## CdTe–Hg₀.₃₁₂₅Mg₀.₆₈₇₅Se₀.₁₈₇₅Te₀.₈₁₂₅ heterointerface, pseudomorphic on CdTe(001)
HSE06 + SOC results
conduction-band offset (second layer minus the first layer): -0.005 eV
valence-band offset (first layer minus the second layer): 0.228 eV
calculated band gap Eg of the first layer: 1.266 eV
calculated band gap Eg of the second layer: 1.489 eV

## InAlSb (56.25% In)–InGaSb (12.5% In) heterointerface, pseudomorphic on AlSb(001)
HSE06 + SOC results
conduction-band offset (second layer minus the first layer): -0.467 eV
valence-band offset (first layer minus the second layer): -0.075 eV
calculated band gap Eg of the first layer: 0.953 eV
calculated band gap Eg of the second layer: 0.411 eV

## ZnSe–ZnMgS (18.75% Zn) heterointerface, pseudomorphic on GaAs(001)
HSE06 + SOC results
conduction-band offset (second layer minus the first layer): 0.439 eV
valence-band offset (first layer minus the second layer): 1.402 eV
calculated band gap Eg of the first layer: 2.318 eV
calculated band gap Eg of the second layer: 4.159 eV

## CdMgTe (50% Cd)–HgCdTe (18.75% Hg) heterointerface, pseudomorphic on CdTe(001)
HSE06 + SOC results
conduction-band offset (second layer minus the first layer): -0.714 eV
valence-band offset (first layer minus the second layer): -0.417 eV
calculated band gap Eg of the first layer: 2.049 eV
calculated band gap Eg of the second layer: 0.919 eV

## BiScO3/LaAl0.25Sc0.75O3 on GdScO3(001)
a dielectric-dependent hybrid + SOC results
remark: this method failed a lab check: barrier for electrons
conduction-band offset (second layer minus the first layer): 1.820 eV

## In₀.₃₇₅Al₀.₆₂₅As₀.₆₈₇₅Sb₀.₃₁₂₅–Al₀.₇₅Ga₀.₂₅As₀.₂₅Sb₀.₇₅ heterointerface, pseudomorphic on InP(001)
HSE06 + SOC results
conduction-band offset (second layer minus the first layer): 0.166 eV
valence-band offset (first layer minus the second layer): -0.260 eV
calculated band gap Eg of the first layer: 1.331 eV
calculated band gap Eg of the second layer: 1.237 eV

## In₀.₅₆₂₅Al₀.₄₃₇₅As₀.₇₅Sb₀.₂₅–In₀.₈₁₂₅Al₀.₀₆₂₅Ga₀.₁₂₅As heterointerface, pseudomorphic on InP(001)
HSE06 + SOC results
conduction-band offset (second layer minus the first layer): -0.545 eV
valence-band offset (first layer minus the second layer): 0.081 eV
calculated band gap Eg of the first layer: 0.986 eV
calculated band gap Eg of the second layer: 0.522 eV

## AlAsSb (43.75% Sb)–GaAsSb (37.5% Sb) heterointerface, pseudomorphic on AlAs₀.₅₆₂₅Sb₀.₄₃₇₅(001)
HSE06 + SOC results
conduction-band offset (second layer minus the first layer): -0.428 eV
valence-band offset (first layer minus the second layer): -0.486 eV
calculated band gap Eg of the first layer: 1.554 eV
calculated band gap Eg of the second layer: 0.639 eV

## HgZnS (62.5% Hg)–ZnMgS (12.5% Zn) heterointerface, pseudomorphic on GaAs(110)
HSE06 + SOC results
conduction-band offset (second layer minus the first layer): 1.782 eV
valence-band offset (first layer minus the second layer): 1.209 eV
calculated band gap Eg of the first layer: 1.234 eV
calculated band gap Eg of the second layer: 4.225 eV

## In0.5Ga0.5P/In0.625Al0.375P on In0.5Ga0.5P(001)
HSE06 + SOC results
conduction-band offset (second layer minus the first layer): 0.134 eV
valence-band offset (first layer minus the second layer): 0.130 eV
calculated band gap Eg of the first layer: 1.936 eV
calculated band gap Eg of the second layer: 2.200 eV

## GaP–AlGaP (81.25% Al) heterointerface, pseudomorphic on GaP(001)
HSE06 + SOC results
conduction-band offset (second layer minus the first layer): -0.493 eV
valence-band offset (first layer minus the second layer): 0.483 eV
calculated band gap Eg of the first layer: 2.218 eV
calculated band gap Eg of the second layer: 2.208 eV

## GaAsSb (31.25% Sb)–InAlAs (18.75% In) heterointerface, pseudomorphic on GaAs₀.₆₈₇₅Sb₀.₃₁₂₅(001)
HSE06 + SOC results
conduction-band offset (second layer minus the first layer): 0.316 eV
valence-band offset (first layer minus the second layer): 0.762 eV
calculated band gap Eg of the first layer: 0.819 eV
calculated band gap Eg of the second layer: 1.897 eV

## CdMgTe (87.5% Cd)–Hg₀.₆₂₅Zn₀.₁₂₅Mg₀.₂₅Te heterointerface, pseudomorphic on CdTe(110)
HSE06 + SOC results
conduction-band offset (second layer minus the first layer): -0.647 eV
valence-band offset (first layer minus the second layer): -0.242 eV
calculated band gap Eg of the first layer: 1.447 eV
calculated band gap Eg of the second layer: 0.558 eV

## In0.0625Al0.9375As/In0.25Ga0.75As0.75P0.25 on GaAs(001)
HSE06 + SOC results
conduction-band offset (second layer minus the first layer): -0.209 eV
valence-band offset (first layer minus the second layer): -0.485 eV
calculated band gap Eg of the first layer: 1.923 eV
calculated band gap Eg of the second layer: 1.229 eV

## Al0.9375Ga0.0625As/In0.625Al0.375P on GaAs(001)
HSE06 + SOC results
conduction-band offset (second layer minus the first layer): 0.094 eV
valence-band offset (first layer minus the second layer): 0.123 eV
calculated band gap Eg of the first layer: 1.968 eV
calculated band gap Eg of the second layer: 2.185 eV

## SrTiO₃–AgSbO₃ heterointerface, pseudomorphic on SrTiO₃(001)
a dielectric-dependent hybrid + SOC results
remark: this method failed a lab check: barrier for electrons
conduction-band offset (second layer minus the first layer): -2.108 eV

## β-Al₁.₂₅In₀.₅Ga₀.₂₅O₃–β-Al₀.₇₅In₀.₅Ga₀.₇₅O₃ heterointerface, pseudomorphic on β-Al₁.₂₅In₀.₅Ga₀.₂₅O₃(−201)
a dielectric-dependent hybrid + SOC results
conduction-band offset (second layer minus the first layer): -0.405 eV
calculated band gap Eg of the first layer: 5.589 eV
calculated band gap Eg of the second layer: 4.985 eV

## In0.5625Ga0.4375As0.5625P0.4375/GaAs on GaAs(001)
HSE06 + SOC results
conduction-band offset (second layer minus the first layer): 0.191 eV
valence-band offset (first layer minus the second layer): -0.037 eV
calculated band gap Eg of the first layer: 1.150 eV
calculated band gap Eg of the second layer: 1.304 eV

## In0.6875Al0.3125P/In0.375Al0.625As on InP(001)
HSE06 + SOC results
conduction-band offset (second layer minus the first layer): -0.016 eV
valence-band offset (first layer minus the second layer): -0.208 eV
calculated band gap Eg of the first layer: 1.835 eV
calculated band gap Eg of the second layer: 1.611 eV

## GaAs/Hg0.375Zn0.625S0.6875Se0.25Te0.0625 on Ge(110)
HSE06 + SOC results
remark: this method failed a lab check: barrier for electrons
conduction-band offset (second layer minus the first layer): -0.501 eV

## In0.25Al0.75As0.1875P0.8125/Al0.8125Ga0.1875As0.9375P0.0625 on GaAs(110)
HSE06 + SOC results
conduction-band offset (second layer minus the first layer): 0.158 eV
valence-band offset (first layer minus the second layer): -0.287 eV
calculated band gap Eg of the first layer: 2.114 eV
calculated band gap Eg of the second layer: 1.985 eV

## GaAs0.875P0.125/AlAs0.75P0.25 on GaAs0.875P0.125(001)
HSE06 + SOC results
conduction-band offset (second layer minus the first layer): -0.128 eV
valence-band offset (first layer minus the second layer): 0.647 eV
calculated band gap Eg of the first layer: 1.466 eV
calculated band gap Eg of the second layer: 1.985 eV

## AlGaP (87.5% Al)–AlAsP (81.25% P) heterointerface, pseudomorphic on Al₀.₈₇₅Ga₀.₁₂₅P(001)
HSE06 + SOC results
conduction-band offset (second layer minus the first layer): -0.073 eV
valence-band offset (first layer minus the second layer): -0.097 eV
calculated band gap Eg of the first layer: 2.245 eV
calculated band gap Eg of the second layer: 2.076 eV

## In0.1875Al0.8125P/AlAs0.4375P0.5625 on GaP0.75Sb0.25(110)
HSE06 + SOC results
conduction-band offset (second layer minus the first layer): -0.038 eV
valence-band offset (first layer minus the second layer): -0.123 eV
calculated band gap Eg of the first layer: 2.197 eV
calculated band gap Eg of the second layer: 2.035 eV

## AlSb–In₀.₆₈₇₅Ga₀.₃₁₂₅As₀.₈₁₂₅Sb₀.₁₈₇₅ heterointerface, pseudomorphic on GaSb(001)
HSE06 + SOC results
conduction-band offset (second layer minus the first layer): -1.299 eV
valence-band offset (first layer minus the second layer): -0.020 eV
calculated band gap Eg of the first layer: 1.456 eV
calculated band gap Eg of the second layer: 0.137 eV

## InP–InGaAs (62.5% In) heterointerface, pseudomorphic on AlAs₀.₆₂₅Sb₀.₃₇₅(001)
HSE06 + SOC results
conduction-band offset (second layer minus the first layer): -0.367 eV
valence-band offset (first layer minus the second layer): -0.480 eV
calculated band gap Eg of the first layer: 1.393 eV
calculated band gap Eg of the second layer: 0.547 eV

## AlGaSb (43.75% Al)–InAlAs (75% In) heterointerface, pseudomorphic on InAs(001)
HSE06 + SOC results
conduction-band offset (second layer minus the first layer): -0.944 eV
valence-band offset (first layer minus the second layer): 0.504 eV
calculated band gap Eg of the first layer: 1.113 eV
calculated band gap Eg of the second layer: 0.674 eV

## InAlP (50% In)–InGaP (43.75% In) heterointerface, pseudomorphic on GaAs(001)
HSE06 + SOC results
conduction-band offset (second layer minus the first layer): 0.035 eV
valence-band offset (first layer minus the second layer): -0.279 eV
calculated band gap Eg of the first layer: 2.199 eV
calculated band gap Eg of the second layer: 1.955 eV

## AlGaAs (81.25% Al)–ZnS₀.₁₈₇₅Se₀.₆₈₇₅Te₀.₁₂₅ heterointerface, pseudomorphic on Ge(110)
HSE06 + SOC results
remark: this method failed a lab check: barrier for electrons
conduction-band offset (second layer minus the first layer): -0.256 eV

## InGaP (25% In)–InGaAs (18.75% In) heterointerface, pseudomorphic on GaAs(001)
HSE06 + SOC results
conduction-band offset (second layer minus the first layer): -0.434 eV
valence-band offset (first layer minus the second layer): -0.450 eV
calculated band gap Eg of the first layer: 1.919 eV
calculated band gap Eg of the second layer: 1.035 eV

## Al0.8125Ga0.1875As/Al0.9375Ga0.0625As on GaAs(001)
HSE06 + SOC results
conduction-band offset (second layer minus the first layer): -0.071 eV
valence-band offset (first layer minus the second layer): 0.072 eV
calculated band gap Eg of the first layer: 1.967 eV
calculated band gap Eg of the second layer: 1.968 eV

## InGaAs (43.75% In)–AlAsSb (43.75% Sb) heterointerface, pseudomorphic on InP(001)
HSE06 + SOC results
conduction-band offset (second layer minus the first layer): 0.804 eV
valence-band offset (first layer minus the second layer): 0.121 eV
calculated band gap Eg of the first layer: 0.627 eV
calculated band gap Eg of the second layer: 1.553 eV